DFT results

Crystal  Symmetry  System  Functional  Remark  Result
LuScCl4Br2  C2  -  optB88-vdW  -  hole effective mass (harmonic mean over directions) 1.020 m_0; alloy formation enthalpy from the C2/m parent compounds ScCl2Br and LuCl2Br 0.030 meV/atom
BaSrCl4  R-3m  -  rMS-RPBEl  -  hole effective mass (harmonic mean over directions) 1.337 m_0
ScGa2AlN4  Ama2  -  DFT-PBEsol  -  hole effective mass (harmonic mean over directions) 2.832 m_0; median energy of optical excitations 6.356 eV
UB2O6  C2/c  -  HSE06+D3(BJ)  doubtful: differences from other cells or methods may come from unequal k-meshes, smearings or other settings  hole effective mass (harmonic mean over directions) 7.761 m_0
RhClI2  C2/m  -  r²SCAN+D3(BJ)  -  hole effective mass (harmonic mean over directions) 1.537 m_0
Hf2Ti2SnS10  C2/m  -  rev-vdW-DF2  -  hole effective mass (harmonic mean over directions) 0.781 m_0
Cu4InGaAl2S8  Amm2  -  DFT-PBEsol  -  hole effective mass (harmonic mean over directions) 0.412 m_0; median energy of optical excitations 5.126 eV; alloy formation enthalpy from the I-42m parent compounds Cu2InAlS4 and Cu2GaAlS4 4.650 meV/atom
SbAt3  R-3  2D sheet, 2 layers  rVV10  -  hole effective mass (harmonic mean over directions) 1.255 m_0
Hg2Zn3S5  Imm2  -  DFT (LDA)  -  hole effective mass (harmonic mean over directions) 0.638 m_0
ZrPt2S2Se4  Cm  -  optB88-vdW  -  hole effective mass (harmonic mean over directions) 1.294 m_0
Ba2YInAg2S2Se4  C2/m  -  DFT-HSE06  -  hole effective mass (harmonic mean over directions) 0.481 m_0
Cs4ZnCdSb2H2  Pm  -  AM05  doubtful  hole effective mass (harmonic mean over directions) 0.416 m_0
InPO4  I-4  -  HSE12s  doubtful  hole effective mass (harmonic mean over directions) 3.998 m_0
TiRuO3  P21/m  -  SOGGA  doubtful  hole effective mass (harmonic mean over directions) 6.300 m_0
ScAlO3  P21/m  -  r²SCAN+rVV10  doubtful  hole effective mass (harmonic mean over directions) 2.241 m_0
Hf2ZrS3Se3  Cm  -  BEEF-vdW  -  hole effective mass (harmonic mean over directions) 0.290 m_0
Y2Se2Te  Immm  -  WC  doubtful  hole effective mass (harmonic mean over directions) 0.310 m_0
Rb4Li4SeSTe2  I4mm  -  DFT-PBEsol  doubtful  hole effective mass (harmonic mean over directions) 0.827 m_0
Cs2LiIrBr6  P-3m1  -  DFT-r2SCAN  doubtful  hole effective mass (harmonic mean over directions) 2.364 m_0
RhBr3  C2/m  2D sheet, 3 layers  rVV10  doubtful  hole effective mass (harmonic mean over directions) 1.582 m_0
CsLaTe2  R-3m  -  GAM  -  hole effective mass (harmonic mean over directions) 0.629 m_0
CuI  P-3m1  sheet, 3 layers  rVV10  -  hole effective mass (harmonic mean over directions) 0.494 m_0
Pb4CdSTe4  R-3m  -  r²SCAN+rVV10  -  hole effective mass (harmonic mean over directions) 0.250 m_0
Y4Si3GeO14  P21  -  DFT-r2SCAN  -  hole effective mass (harmonic mean over directions) 3.063 m_0; Hill shear modulus 67.24 GPa; VRH Young's modulus 176.2 GPa; alloy formation enthalpy from the P43212 parent compounds Y2Ge2O7 and Y2Si2O7 2.089 meV/atom; ν (Hill average) 0.310; aggregate compressional wave velocity VP 7.380 km/s
BaPb2SrO4  Cmmm  -  DFT-HSE06  doubtful  hole effective mass (harmonic mean over directions) 0.183 m_0
SnHg3S4  I-42m  -  DFT-r2SCAN  -  hole effective mass (harmonic mean over directions) 0.927 m_0
ScSCl  Pmmn  2D sheet, 1 layer  r²SCAN+D3(BJ)  -  hole effective mass (harmonic mean over directions) 0.464 m_0
AuAlSeS  Cm  -  r²SCAN+SOC  doubtful  hole effective mass (harmonic mean over directions) 0.601 m_0
Mg2Sc2MnS6  C2/m  -  DFT-PBEsol  doubtful: the gap is so narrow that the bands may be inverted  hole effective mass (harmonic mean over directions) 1.375 m_0
In2SSe2  C2/m  2D sheet, 2 layers  DFT (LDA)  doubtful  hole effective mass (harmonic mean over directions) 0.265 m_0
B3AlNAs3  Amm2  -  GFN1-xTB (tight binding)  -  hole effective mass (harmonic mean over directions) 0.244 m_0; Hill shear modulus 93.70 GPa; VRH Young's modulus 230.0 GPa; Γ-point frequency of the computational cell's topmost phonon branch 755.5 1/cm; ν (Hill average) 0.227; aggregate compressional wave velocity VP 7.393 km/s
ScSb3Se4Te2  Cm  -  r²SCAN+D3(BJ)  -  hole effective mass (harmonic mean over directions) 0.841 m_0